Simulation summary

Formula; Space group; Case; Method; Remark; Result
KNaLaNbO5; P4/nmm; (100) surface, 8.6 Å film; DFT-HSE06; -; ionization potential 5.06 eV
Sn8Si7C; Cm, #8; H(i) (q = 0) defect, relative to the pure elements, supercell of 48 atoms; DFT-PBEsol; -; formation energy 0.87 eV
La2Ni2Zn; Immm; neutral Zn vacancy, 30-atom cell; DFT-r2SCAN; -; "mean outward shift of the defect site's first shell of neighbours 0.387 Å; largest shift of a host atom 0.434 Å"
CaIrAl4Si2; P4/mmm; Sr substituting for Ca, 1 in 4; rMS-RPBEl; doubtful: it includes the strain energy of another functional's geometry; substitution energy -0.08 eV
MgCN2; -; (11-20) film, about 8 Å thick, with Ba for the outermost Mg; HISS+SOC; -; calculated band gap 2.90 eV
ZrCr5MoP4; Amm2, #38; -; DFT-PBEsol; -; mean distance from Mo to its 4 nearest neighbours 2.435 Å
Hf3ZrS8; Cm, #8; -; r2SCAN+D3(BJ); -; "density 5.414 g/cm³; mean distance to the nearest neighbour 2.537 Å; lattice constant a 24.50 Å; lattice constant b 3.635 Å; lattice constant c 6.294 Å; β of the conventional cell 104.9 °"
Au12Ge; Im-3; (001) surface, 11.5 Å film; SOGGA; doubtful; density of states within about 0.2 eV of the Fermi level 0.375 states/eV per atom